Compound & Symmetry & Case & Functional & Calculated VBM–CBM gap [eV] & measured \\
\hline
MgCd$_{3}$SSe$_{3}$ & P3m1, #156 & biaxially strained by -4.5% in the (0001) plane, cell otherwise fixed & r2SCANh & 2.17 & - \\
BaScGeF & P4/nmm, #129 & in the unit cell of BaScSiF & DFT-PBEsol & 0.50 & - \\
Mn$_{4}$SnC$_{2}$As & P-6m2, #187 & in the unit cell of Mn$_{4}$GeC$_{2}$As & DFT-PBEsol & 0.00 & - \\
Sc$_{2}$Zr$_{2}$O$_{7}$ & Fd-3m, #227 & - & r2SCAN0 & 4.39 & - \\
CrRu$_{4}$ & I4/m, #87 & - & PBEsol+SOC & 0.00 & - \\
WGe2 & I4/mmm & +3.6% biaxial strain in the (001) plane & hybrid DFT (HSE06) & 0.00 & - \\
CoAuCuBi3 & P-3m1 & -2.4% biaxial strain in the (11-20) plane & DFT (r2SCAN) & 0.00 & - \\
La$_{2}$Cd$_{6}$SiGe & Amm2, #38 & - & hybrid DFT (HSE06) & 0.00 & - \\
Au$_{2}$Pd$_{2}$SnBi & Cmcm, #63 & in the unit cell of Au$_{2}$Cu$_{2}$SnBi & DFT-PBEsol & 0.00 & - \\
Sr$_{2}$Zn$_{2}$GeSn & P-6m2, #187 & - & PBEsol+SOC & 0.00 & - \\
Fe$_{5}$Co$_{2}$Ni & Cmm2, #35 & - & DFT (LDA) & 0.00 & - \\
ReCu$_{2}$Zn & P4/mmm, #123 & - & HSE12s & 0.00 & - \\
K2NaLaF6 & P4/mbm & - & MS1 & 5.44 & - \\
SrLuF$_{5}$ & C2/c, #15 & - & hybrid DFT (HSE06) & 9.28 & - \\
TaMoRh$_{8}$ & Cmmm, #65 & biaxial ε$_{∥}$ = +2%, (001) plane & hybrid DFT (HSE06) & 0.00 & - \\
CsCl-type ZnO & - & - & PBEsol+U & 0.00 & ZnO (hexagonal, P63mc): band gap 3.3 eV \\
ScTi$_{2}$B$_{6}$ & P6/mmm, #191 & - & hybrid DFT (HSE06) & 0.00 & - \\
InScBi & P4/nmm, #129 & - & SCAN & 0.00 & - \\
Ga$_{2}$Al$_{4}$P$_{5}$As & P3m1, #156 & biaxially strained by -4.5% in the (0001) plane, cell otherwise fixed & DD-RSH-CAM & 1.54 & - \\
Hf$_{3}$TiBi$_{2}$As$_{2}$ & P-6m2, #187 & - & r2SCAN+SOC & 0.00 & - \\
Cu$_{3}$PTe$_{4}$ & I-42m, #121 & - & DFT-PBEsol & 0.00 & - \\
RbCrSe$_{2}$O$_{8}$ & P-3, #147 & in the unit cell of RbCrS$_{2}$O$_{8}$ & vdW-DF2 & 1.37 & - \\
Ta$_{4}$Ir$_{5}$P$_{5}$ & I-4, #82 & pressurized to 4 GPa & PBE0 & 2.35 & - \\
LaAgTiO$_{4}$ & P4/nmm, #129 & pressurized to 9 GPa & mBEEF & 2.25 & - \\
HfTiS$_{3}$Se & Pm, #6 & biaxial ε$_{∥}$ = +1.5%, (100) plane & HSE06+D3 & 0.97 & - \\
MgTiCdGa & Pmmm, #47 & biaxial ε$_{∥}$ = -1.5%, (010) plane & LAK & 0.00 & - \\
VRe7 & P4/mmm & on the lattice of VW7 & hybrid DFT (HSE06) & 0.00 & - \\
C16H11N3 & P-1 & at 2 GPa & optB88-vdW & 1.67 & - \\
Hf$_{2}$ZrVO$_{8}$ & P-42m, #111 & - & hybrid DFT (HSE06) & 2.65 & - \\
CaNiOS & Cmc21 & - & PBEsol+DMFT & 0.00 & - \\
hexagonal W$_{2}$N$_{3}$ & - & +1.2% [0001] uniaxial strain & r2SCAN+D3(BJ) & 0.00 & - \\
L10 NiFe & P4/mmm & +2.25% shear strain between [001] and [100] & PBEsol+SOC & 0.00 & - \\